[r²SCAN+rVV10] PbRuF7 (space group P-1): hole eff. mass (9° from c) = 4.1 m₀, m_h* (10° from b*) = 8.1 m₀, m_h* (⊥ bc plane) = 37 m₀